At the BEEF-vdW on rev-vdW-DF2 geometries level, an ordered monolayer of the thiol C11H22S (R-SH → RS* + H*, R = undec-10-enyl, H* on a surface anion) on unmodified ZrO₂(1̄11) in the monoclinic phase (areal density 4.51 nm⁻², 2-molecule supercell) (remark: this kind of calculation missed its lab check; such changes were mostly too negative; protons moved, so the layer isn't quite the equation's product) shows a work function change upon coating (vacuum level shift, no band bending) of -0.29 eV.

At the PBEsol ΔSCF on r2SCAN+rVV10 geometries level, an O atom (in Cl2MoO; bonded to Mo) of the adsorbed product of the step MoO2Cl2 → MoOCl2* + O* on clean Cu(111) surface (coverage = 1.14/nm2) (remark: not checked against measurements; not fully relaxed in its magnetic state; the product may have lower forms) shows an O 1s BE shift (after adding the work function of the surface without adsorbates, reference: O attached to Mo in MoO₂Cl₂ vapor) of -2.96 eV.

According to r2SCAN+rVV10, an unsupported (1̄11) nanosheet comprising 6 cationic layers of m-Hf₀.₅Zr₀.₅O₂ (P21/c) (Hf–Zr alternating planes, no adsorbates, 1 Mg_Hf + 1 V_O / 44 Å², dopants in the outermost cation layer) (remark: not checked against measurements) has a Mg incorporation energy from rock salt MgO with monoclinic HfO₂ formed of 0.323 eV per Mg and a doping-induced change in the vacuum level difference (dopant-side surface minus opposite surface) of -0.25 eV.

At the r2SCAN+rVV10 level, the TiN/o-Hf₀.₅Zr₀.₅O₂/TiN stack in short circuit ((001)-oriented Pca2_1 film, N-terminated (111) electrodes) (8 cation planes thick, ordered alloy, rock-salt TiN strained to fit the film, abrupt single-domain model, polarization counted from cubic fluorite, with 1/2 H added for each outermost cation at its top interface, at the top electrode) (remark: this method missed its lab check; an electrode reconstructed; includes any change in the interface's bonding) shows a change in electron Schottky barrier height on polarization reversal (P away from minus toward the electrode) of -1.90 eV and a λ_eff of -0.111 Å.

At the r2SCAN-D4/SMD//B3LYP-D4 level, the cleavage of the Si–Si bond in the Si cluster model SiH(SiH₃)₂-SiH₃ by HF in water (no additional explicit waters, 1 M etchant, direct pathway without adduct formation) (remark: this method missed its lab check) shows a ΔG of the reactant complex vs. separated reactants (25 °C) of 17.8 kJ/mol, a ΔG_TS (relative to separated reactants, Si-F formation, Si-Si cleavage, H transfer, T = 25 °C) of 176.2 kJ/mol and a free energy of the product complex with respect to the isolated reactants at 25 °C of -59.3 kJ/mol.

According to r2SCAN+rVV10, the band of the antisymmetric C-H stretch of CH3 bonded to O (6 modes per cell) at the reacting site after the step O-H* + Si(nPr)(OMe)3 → O-Si(OMe)3* + C3H8 on (101) surface of α-cristobalite SiO₂ with 4.9 Q³ silanols/nm² (cell area 1.6 nm²) (remark: not checked against measurements; the product may have lower forms) has an I_IR per cell (E ⊥ surface) of 31 km/mol.

At the r2SCAN+rVV10 level, the band of the umbrella of SiH3 bonded to Si (one mode per cell) at the reacting site after the step Si2H6(g) → Si2H5* + H* (at two neighbouring top atoms (bare Si and bare Si)) on Si(111) surface with all other sites capped by H (cell area 1.2 nm²) (remark: the product may have lower forms) shows a vibrational frequency in the harmonic approximation of 866 cm^-1 and a harmonic wavenumber ν̃ of the deuterated analogue (D instead of H) of 640 cm^-1.

At the DFT-PBEsol level, wz-AlN containing Mg and Hf at overall cation-site fractions of 25% and 25%, with the dopants arranged in unbroken columns along [0001] (Al₂₄Mg₁₂Hf₁₂N₄₈ supercell, zero stress) shows a κ_⊥ (static, perpendicular to c, fixed strain) of 9.59 and a low-frequency dielectric constant for E ∥ c, clamped cell of 17.69.